Calculations on the reaction Ti(NH2)F2* + H* → Ti(NH2)F* + HF* on N/Ti-terminated TiN(100) with harmonic transition-state theory on RPBE//rev-vdW-DF2 (remark: freeing the products takes more than this barrier; a reactant or product has no intact minimum) yield a log10 of the forward reaction rate per site in s⁻¹ at unit coverages and 200 °C of -4.9, a log10 of the forward reaction rate per site in s⁻¹ at unit coverages and 300 °C of -1.8 and a log10 of the forward reaction rate per site in s⁻¹ at unit coverages and 400 °C of 0.4.
Calculations on platinum at the carbon position in 3C-carborundum [F-43m, cubic] (charge +2, no free-carrier scattering, 1e20 defects/cm³, 300 K, relaxation-time approximation) with r2SCAN + T-matrix and Boltzmann transport (remark: this method missed its lab check on dopants that give free carriers; the defect's scattering is probably a little low) yield a vibrational frequency below which modes carry 50% of the phonon heat flux of 5.8 THz and a mean free path below which phonons carry 50% of the heat of 150 nm.
Calculations on a pair of neutral O and Ta atoms in vacuum (lowest electronic state found, head-on collision, by centre-of-mass energy) with scalar-relativistic CCSD(T) (remark: not checked against measurements; lacks spin-orbit coupling, which matters here) yield a classical turning point at 1 eV of 1.294 angstrom, a classical turning point at 3 eV of 1.265 angstrom, a classical turning point at 10 eV of 1.188 angstrom, a classical turning point at 30 eV of 1.057 angstrom and a classical turning point at 100 eV of 0.861 angstrom.
With rev-vdW-DF2//r2SCAN+rVV10, we obtain for HfCp2Cl2 adsorbed on α-cristobalite SiO2(101) with 4.9 single silanols per nm² (coverage 0.61 per nm², intact) (remark: the same calculation in r2SCAN+rVV10 missed its lab check) an E_slab+ads − E_slab − E_ads,free of -0.79 eV.
With HSE06 on r2SCAN+rVV10 geometries, we obtain for cerium-doped ZrO2 in the polar Pca2_1 phase, Ce on 25% of cation sites (stress-free, one quasi-random Zr24Ce8O64 cell, lowest unconstrained path found for polarization reversal in 32 formula units) (remark: not checked against measurements; the polar phase is strongly distorted; its saddle is one of uniform reversal) a ferroelectric switching energy barrier of 3.2 meV per formula unit.
With r2SCAN-D4//ωB97X-D3(BJ), we obtain for the gas-phase electron-impact dissociative ionization e + MoI3 → MoI2⁺ + I + 2e (remark: not checked against measurements; includes a large, rough spin-orbit shift) a thermochemical reaction threshold ΔE(0 K) of 10.66 eV.
Calculations on the gas-phase reaction GeCl3(OEt) → GeCl2(OEt) + Cl with ωB97M(2)//PBE0-D3(BJ) yield an enthalpy of bond dissociation at 298 K of 384.6 kJ mol⁻¹.
With CCSD(T)//ωB97X-D3(BJ), we obtain for the gas-phase electron-impact dissociative ionization e + MoOCl3 → MoCl3⁺ + O + 2e (remark: not checked against measurements; some of this molecule's thresholds have a large triples correction) a thermochemical reaction threshold ΔE(0 K) of 15.13 eV.
Calculations on MoHOCl3* → MoOCl3* + H* on Mo(110) with harmonic transition-state theory on optB88-vdW//rev-vdW-DF2 (remark: the same calculation in rev-vdW-DF2 missed its lab check on barriers; only an estimate, as no saddle converged) yield a 200 °C forward rate constant, log10(k/s⁻¹) of 9.4, a 300 °C forward rate constant, log10(k/s⁻¹) of 10.1, a 400 °C forward rate constant, log10(k/s⁻¹) of 10.6 and a log10 of the backward rate constant in site⁻¹ s⁻¹ at 300 °C and unit coverages of 5.6.
With detailed balance with unit sticking on r2SCAN+rVV10//rev-vdW-DF2, we obtain for Ni(tmeda)Cl2 adsorbed on Ni-terminated δ-Ni2Si(100) (axes b < a < c) (tmeda: tetramethylethylenediamine) (remark: the same calculation in rev-vdW-DF2 missed its lab check on binding energies; may be bound too weakly, as this method favours another spin) a base-10 logarithm of the desorption rate constant in s⁻¹ at 200 °C of -6.1, a base-10 logarithm of the desorption rate constant in s⁻¹ at 300 °C of -2.0 and a base-10 logarithm of the desorption rate constant in s⁻¹ at 400 °C of 0.9.
With HISS, we obtain for tellurium at the oxygen position in monoclinic zirconium(IV) oxide (on the O site with 4 Zr neighbours at a mean 2.21 Å, net spin 0 μB at charge +6 and 1 μB at charge +5) (remark: it has rearranged away from the named sites; one charge is never the lowest (negative U); an unsure charge correction; such values missed their lab check) an E_rel (q = +6, from the q = +5 geometry) of 2.01 eV and an E_rel (q = +5, from the q = +6 geometry) of 2.34 eV.
Calculations on the silicon self-interstitial in Ta2Si (ditantalum silicide) [I4/mcm, tetragonal] with LAK + defect scattering theory (remark: not checked against measurements; a host atom left its site as it relaxed; spin-orbit coupling would change it) yield a Δρ0,avg/c in the dilute limit of 30.9 μΩ cm per at.%.